Calculated properties

r2SCAN with HSE06 band edges run on rutile MgF2, Zn_Mg defect (remark: further charges may be stable) finished: zero-phonon energy for electron capture at a centre of charge +1 = 7.34 eV, relaxation energy for electron capture in charge state +1 = 1.76 eV, mean energy of the phonons coupled to electron capture by a center of charge +1 = 67 meV, lower bound to the Huang-Rhys S factor for electron capture at a centre in charge state +1 = 26.4, classical electron capture barrier for charge state +1 = 4.42 eV, free-to-bound emission peak (radiative electron capture, initial q = +1) = 5.58 eV
r2SCAN with HSE06 band edges run on Sr2SnO4 (Cmce), V_O defect, Wyck. 8f, x/a = 0, y/b = 0.16, z/c = 0.05 (remark: further charges may be stable) finished: no-phonon line energy for hole trapping by the defect in charge state 0 = 2.98 eV, dFC (hole capture, initial charge state 0) = 1.34 eV, ⟨ħω⟩ (h⁺ capture, initial q = 0) = 46 meV, lower bound on the electron–phonon coupling strength (Huang–Rhys S) for hole capture at defect charge 0 = 29.5, classical activation energy for non-radiative capture of a hole by the defect with charge 0 = 0.50 eV, emission peak energy for radiative hole capture in charge state 0 = 1.64 eV
DD-RSH-CAM run on α-quartz SiO2, Cd_Si defect finished: zero-phonon energy for electron capture at a centre of charge -1 = 5.29 eV, relaxation energy for electron capture in charge state -1 = 1.76 eV, mean energy of the phonons coupled to electron capture by a center of charge -1 = 88 meV, classical electron capture barrier for charge state -1 = 1.77 eV, free-to-bound emission peak (radiative electron capture, initial q = -1) = 3.53 eV, photoluminescence linewidth at 300 K for recombination of a conduction-band electron with the defect in charge state -1 = 0.96 eV
r2SCAN+rVV10 with HSE06 band edges run on zinc-blende MgTe, Sb_Te defect finished: zero-phonon energy for electron capture at a centre of charge 0 = 2.06 eV, relaxation energy for electron capture in charge state 0 = 0.44 eV, mean energy of the phonons coupled to electron capture by a center of charge 0 = 29 meV, lower bound to the Huang-Rhys S factor for electron capture at a centre in charge state 0 = 15.4, classical electron capture barrier for charge state 0 = 1.48 eV, free-to-bound emission peak (radiative electron capture, initial q = 0) = 1.62 eV
r2SCAN with HSE06 band edges run on Mg2NF (I41/amd), V on Mg's site finished: no-phonon line energy for hole trapping by the defect in charge state +1 = 2.02 eV, dFC (hole capture, initial charge state +1) = 1.51 eV, ⟨ħω⟩ (h⁺ capture, initial q = +1) = 51 meV, lower bound on the electron–phonon coupling strength (Huang–Rhys S) for hole capture at defect charge +1 = 29.5, classical activation energy for non-radiative capture of a hole by the defect with charge +1 = 0.04 eV
r2SCAN with HSE06 band edges run on rutile HfO2 (P42/mnm), F on O's site finished: no-phonon line energy for hole trapping by the defect in charge state 0 = 5.14 eV, dFC (hole capture, initial charge state 0) = 0.85 eV, ⟨ħω⟩ (h⁺ capture, initial q = 0) = 77 meV, lower bound on the electron–phonon coupling strength (Huang–Rhys S) for hole capture at defect charge 0 = 11.0, classical activation energy for non-radiative capture of a hole by the defect with charge 0 = 5.41 eV, emission peak energy for radiative hole capture in charge state 0 = 4.29 eV
r2SCAN+rVV10 with HSE06 band edges run on Sr2TbAlSe5 (Cmc21), V_Tb defect (remark: further charges may be stable) finished: zero-phonon energy for electron capture at a centre of charge -2 = 0.99 eV, relaxation energy for electron capture in charge state -2 = 0.63 eV, mean energy of the phonons coupled to electron capture by a center of charge -2 = 18 meV, lower bound to the Huang-Rhys S factor for electron capture at a centre in charge state -2 = 35.5, classical electron capture barrier for charge state -2 = 0.05 eV
r2SCAN with HSE06 band edges run on Rb2WO4 (C2/m), H_i defect finished: no-phonon line energy for hole trapping by the defect in charge state -1 = 3.72 eV, dFC (hole capture, initial charge state -1) = 1.71 eV, emission peak energy for radiative hole capture in charge state -1 = 2.01 eV, emission FWHM at 300 K for hole capture in charge state -1 = 0.74 eV
r2SCAN with HSE06 band edges run on enargite-type Cu3PS4, Cu_i defect (remark: further charges may be stable) finished: no-phonon line energy for hole trapping by the defect in charge state -1 = 1.47 eV, dFC (hole capture, initial charge state -1) = 0.30 eV, ⟨ħω⟩ (h⁺ capture, initial q = -1) = 22 meV, lower bound on the electron–phonon coupling strength (Huang–Rhys S) for hole capture at defect charge -1 = 13.7, classical activation energy for non-radiative capture of a hole by the defect with charge -1 = 1.14 eV, emission peak energy for radiative hole capture in charge state -1 = 1.17 eV
r2SCAN+rVV10 with HSE06 band edges run on Te2O3F2 (P-1), V_Te defect, lattice site 2i, frac. coords [0.12, 0.4, 0.22] finished: zero-phonon energy for electron capture at a centre of charge 0 = 2.50 eV, relaxation energy for electron capture in charge state 0 = 1.82 eV, mean energy of the phonons coupled to electron capture by a center of charge 0 = 73 meV, classical electron capture barrier for charge state 0 = 0.06 eV
r2SCAN with HSE06 band edges run on corundum-type In2O3 (R-3c), Al on In's site finished: zero-phonon energy for electron capture at a centre of charge +1 = 1.87 eV, relaxation energy for electron capture in charge state +1 = 1.14 eV, mean energy of the phonons coupled to electron capture by a center of charge +1 = 49 meV, lower bound to the Huang-Rhys S factor for electron capture at a centre in charge state +1 = 23.4, classical electron capture barrier for charge state +1 = 0.12 eV, free-to-bound emission peak (radiative electron capture, initial q = +1) = 0.73 eV
r2SCAN+rVV10 with HSE06 band edges run on MoO3-II (P21/m), interstitial O finished: no-phonon line energy for hole trapping by the defect in charge state 0 = 1.75 eV, dFC (hole capture, initial charge state 0) = 1.07 eV, ⟨ħω⟩ (h⁺ capture, initial q = 0) = 69 meV, lower bound on the electron–phonon coupling strength (Huang–Rhys S) for hole capture at defect charge 0 = 15.6, classical activation energy for non-radiative capture of a hole by the defect with charge 0 = 0.11 eV
r2SCAN with HSE06 band edges run on Sr2AlNbO6 (Fm-3m), Li on Sr's site finished: zero-phonon energy for electron capture at a centre of charge 0 = 4.08 eV, relaxation energy for electron capture in charge state 0 = 1.08 eV, mean energy of the phonons coupled to electron capture by a center of charge 0 = 63 meV, classical electron capture barrier for charge state 0 = 2.10 eV, free-to-bound emission peak (radiative electron capture, initial q = 0) = 3.01 eV, photoluminescence linewidth at 300 K for recombination of a conduction-band electron with the defect in charge state 0 = 0.67 eV
r2SCAN with HSE06 band edges run on 2H-CuScO2 (P63/mmc), Sc_i defect (remark: further charges may be stable) finished: no-phonon line energy for hole trapping by the defect in charge state +2 = 1.93 eV, dFC (hole capture, initial charge state +2) = 0.61 eV, ⟨ħω⟩ (h⁺ capture, initial q = +2) = 54 meV, classical activation energy for non-radiative capture of a hole by the defect with charge +2 = 0.72 eV, emission peak energy for radiative hole capture in charge state +2 = 1.32 eV, emission FWHM at 300 K for hole capture in charge state +2 = 0.48 eV
r2SCAN with HSE06 band edges run on YF3 (P63/m), V_F defect finished: no-phonon line energy for hole trapping by the defect in charge state 0 = 7.31 eV, dFC (hole capture, initial charge state 0) = 1.89 eV, ⟨ħω⟩ (h⁺ capture, initial q = 0) = 40 meV, lower bound on the electron–phonon coupling strength (Huang–Rhys S) for hole capture at defect charge 0 = 47.6, classical activation energy for non-radiative capture of a hole by the defect with charge 0 = 3.89 eV, emission peak energy for radiative hole capture in charge state 0 = 5.42 eV
r2SCAN+rVV10 with HSE06 band edges run on NaBr·2H2O (P21/c), Gd on Na's site (remark: further charges may be stable) finished: no-phonon line energy for hole trapping by the defect in charge state +1 = 4.11 eV, dFC (hole capture, initial charge state +1) = 1.32 eV, ⟨ħω⟩ (h⁺ capture, initial q = +1) = 115 meV, classical activation energy for non-radiative capture of a hole by the defect with charge +1 = 1.47 eV, emission peak energy for radiative hole capture in charge state +1 = 2.79 eV, emission FWHM at 300 K for hole capture in charge state +1 = 0.93 eV